DFT results

formula; symmetry; case; theory; remark; γ_surf [J/m²]
Mo₃CP₂ (101̄0); R32, No. 155; t_film = 6.2 Å; r²SCAN; doubtful: it includes the strain energy of another functional's geometry; 2.33
CsNC (010); Amm2, No. 38; t_film = 11.5 Å; r²SCAN; -; 0.16
Cd₃Se₂S (100); Imm2, No. 44; t_film = 8.6 Å; PBE; -; 0.28
ZnSiN2; R3m; (11-20) surface, 4.5 Å film; PBE+D3(BJ); doubtful: it includes the strain energy of another functional's geometry; 1.74
Al₄P₂AsSb (112̄0); R3m, No. 160; t_film = 6.0 Å; revPBE+D3(BJ); doubtful: it includes the strain energy of another functional's geometry; 1.05
CoAl2; P-3m1; (11-20) surface, 4.1 Å film; PET-OMat-S (machine-learned potential); -; 1.54
AgInBi; Imm2; (010) surface, 6.3 Å film; PET-MAD-S 1.6 (machine-learned potential); -; 0.40
HfTiN₂ (hafnium titanium nitride); P4/mmm, No. 123; (110)-oriented surface, t_film = 6.6 Å; PBEsol; -; 1.59
NiSi (nickel monosilicide); Pmmn, No. 59; (010)-oriented surface, t_film = 14.7 Å; MACE-MPA-0 (machine-learned potential); doubtful; 1.66
Ti-Mo compound TiMo; Cmmm, No. 65; (010)-oriented surface, t_film = 6.9 Å; LDA; doubtful: it includes the strain energy of another functional's geometry; 2.52
ZrHfO4; P2/c; (001) surface, 7.9 Å film; PBEsol; -; 1.28
WN (tungsten mononitride); P6₃mc, No. 186; (101̄0)-oriented surface, t_film = 7.5 Å; MACE-MPA-0 (machine-learned potential); -; 1.59
Li-In compound Li₅In₄; P3̄m1, No. 164; (112̄0)-oriented surface, t_film = 9.4 Å; LDA; doubtful: it includes the strain energy of another functional's geometry; 0.77
TiSi (titanium monosilicide); Cmmm, No. 65; (010)-oriented surface, t_film = 10.3 Å; LDA; doubtful: it includes the strain energy of another functional's geometry; 1.57
TiGe (titanium germanide); P6₃/mmc, No. 194; (0001)-oriented surface, t_film = 7.6 Å; PBE; -; 1.19
MgIn2Sb; Cm; (010) surface, 8.2 Å film; PBE+D3(BJ); doubtful: it includes the strain energy of another functional's geometry; 0.59
FeCl₂ (ferrous chloride); P4₂/mnm, No. 136; (100)-oriented surface, t_film = 5.9 Å; MACE-MPA-0 (machine-learned potential); not the ground state; -0.01
Bh CoPt (112̄0); P6̄m2, No. 187; t_film = 8.0 Å; PBEsol; -; 2.46
BeTe (beryllium telluride); F4̄3m, No. 216; (110)-oriented surface, t_film = 17.8 Å; r2SCAN+D4; -; 0.55
Rh-Al compound Rh₂Al₉; P2₁/c, No. 14; (001)-oriented surface, t_film = 13.0 Å; LDA; doubtful: it includes the strain energy of another functional's geometry; 1.92
niobium iron antimonide half-Heusler (110); -; t_film = 16.8 Å; MACE-MPA-0+D3(BJ) (machine-learned potential); -; 2.31
SrCaSi (strontium calcium silicide); Pnma, No. 62; (001)-oriented surface, t_film = 13.5 Å; PET-OMat-S (machine-learned potential); -; 0.55
HfTiO₄ (hafnium titanate); P2₁2₁2, No. 18; (010)-oriented surface, t_film = 5.1 Å; PBE; doubtful: it includes the strain energy of another functional's geometry; 1.02
RbKRe₄As₄ (rubidium potassium rhenium arsenide); C2/m, No. 12; (010)-oriented surface, t_film = 5.9 Å; LDA; -; 1.58